Simulation summary

Crystal & Space group & System & Theory & Remark & Result \\
\hline
Aurivillius-phase Bi$_{2}$O$_{9}$SrTa$_{2}$ & Cmc2$_{1}$ & C$_\text{Ta}$, chemical potentials referenced to the elemental phases & rev-vdW-DF2 with HSE06 band edges & not checked against measurements & formation energy for E$_{F}$ in the middle of the band gap 7.79 eV; most stable charge state with the Fermi level at midgap -1 e \\
hydroxylated β-Ga$_{2}$O$_{3}$ substrate, (010) face, OH site density 5.8 nm^-2 (terminal) and 5.8 nm^-2 (bridging) & - & reaction O-H* + Sn(iPr)(NMe2)3 → O-Sn(iPr)(NMe2)2* + HNMe2 (first ligand exchange), 1.37 nm² supercell & r2SCAN+rVV10 & - & product-state bond length of the newly formed Sn–O bond 1.97 Å \\
Si(001)-(2×1):H surface (termination intact outside the sites involved) & - & band of the antisymmetric Si-C stretch of C bonded to four Si (mixed with the rock of SiH3 bonded to C; the lower in wavenumber of 2 such; 2 modes per cell) at the reacting site after the step Si2H6(g) → SiH3* + SiH3* (at the two atoms of one dimer (bare Si and bare C)), 2.4 nm² surface cell & r2SCAN+rVV10 & the product may have lower forms & average bond length for the stretching mode 1.978 Å; Cartesian interatomic force constant along the bond 6.6 eV/Å² \\
Ga-site vacancy close to the Al$_{2}$O$_{3}$/In$_{0.5}$Ga$_{0.5}$As(001) interface (As-terminated substrate) & - & d = 5.4 Å from interface 2 into In$_{0.5}$Ga$_{0.5}$As, bottom As-terminated (001) face of In$_{0.5}$Ga$_{0.5}$As facing Al$_{2}$O$_{3}$, 4-fold As coordination & HSE06 & one site in one model; a metastable level; the defect moves or rebonds away from this site; includes a wider rearrangement of the stack; this method missed its lab check & E$_{T}$,vert(0→-1) − E$_{V}$(In$_{0.5}$Ga$_{0.5}$As) 0.53 eV; E(q = -1, geometry of q = 0) − E(q = -1, relaxed geometry) 0.26 eV; mass-weighted atomic displacement on charge capture or emission, ΔQ (0/-1) 3.9 amu^½ Å \\
Sc-terminated ScSi(010) with one Si atom replaced by Sc at a depth of 5.4 Å & - & lattice constants c < a < b & rev-vdW-DF2 & run without spin, though it may be magnetic & Sc height above the topmost atoms of the clean surface -5.11 Å; deviation of the scandium atom from the regular lattice position 0.28 Å; shortest Sc–Si distance 2.62 Å; nearest Sc–Sc distance for the Sc atom 2.80 Å; Sc Bader charge 0.33 e; max. host atom displacement 0.31 Å \\
nickel interstitial in amorphous SiBCN with 8% hydrogen & - & ensemble mean over amorphous models, lowest-energy site in each & PBEsol on r2SCAN geometries & not checked against measurements; the glass is a bond-switching model; the guest binds to a flaw of the glass in some cells & charge-state transition level (0/−) referenced to the VBM 1.90 eV \\
Rh atom dissolved interstitially in amorphous La$_{2}$Si$_{2}$O$_{7}$ & - & charge state q = +3, electron chemical potential at midgap, average over the cells' most stable sites & PBEsol on r2SCAN geometries & not checked against measurements; a learned potential made the glass & solution energy with bulk rhodium as the reference state 3.82 eV; insertion energy relative to an isolated Rh atom -2.85 eV \\
Mn substituting for Ni at the Σ7 (321)[-111] symmetric tilt grain boundary in CsCl-type NiAl & - & one solute atom per 0.92 nm² & r2SCAN & not checked against measurements & Rice-Wang strengthening energy per solute atom (positive = strengthening, negative = embrittling), solute in its most stable site on either fracture surface -0.15 eV; change in work of separation per unit area (solute at its most stable site on either fracture surface) -0.03 J/m2; surface binding energy of the solute with respect to a substitutional site in bulk NiAl, most stable site on either fracture surface, negative for binding -0.70 eV \\
SiClCH2CHCH2* dissociation into CH2CHCH2* and SiCl* on the Co/Si-terminated CoSi2(110) surface & - & - & harmonic transition-state theory on r2SCAN+rVV10//rev-vdW-DF2 & the same calculation in rev-vdW-DF2 missed its lab check on barriers; a lower minimum than the products' lies just after the saddle & log10 of the backward rate constant in site⁻¹ s⁻¹ at 300 °C and unit coverages 1.2 \\
InGaZnO$_{4}$ (amorphous, OH coverage 6.9 nm⁻²) & - & reaction O-H* + InCp → O-In* + CpH (first ligand exchange), cell area 1.16 nm² & r2SCAN+rVV10 & one patch of a glass that a learned potential made & Hirshfeld atomic charge q of the In reaction center at the transition state 0.29 e; highest occupied level of the slab relative to the vacuum level after the reaction and removal of any gaseous product -5.82 eV; lowest unoccupied eigenvalue of the final-state slab (E$_{vac}$ = 0, any gas-phase product removed) -3.98 eV; change in outward dipole moment per cell from the pre-reaction to the post-reaction surface (any gaseous product removed) 0.01 e Å \\
single In adatom at a type-A step edge (square microfacet) of Co(0001) & - & - & r2SCAN+rVV10 & this method missed its lab check on metal adatoms & step-foot adsorption energy, E$_{ads}$ = E(slab+atom) − E(slab) − E(atom) -3.638 eV \\
H$_{2}$(ad) → 2 H(ad) on the MeCp-precovered Rh(211) surface, 2.2 MeCp per nm² & - & supercell area of 1.78 nm² & r2SCAN+rVV10//rev-vdW-DF2 & the same calculation in rev-vdW-DF2 missed its lab check on clean surfaces' barriers; any barrier to entering the layer is left out; no saddle, as the path falls straight to the products; the slab's lower magnetic state isn't used & peak energy of the proposed reaction pathway with respect to the gaseous reactant -0.53 eV \\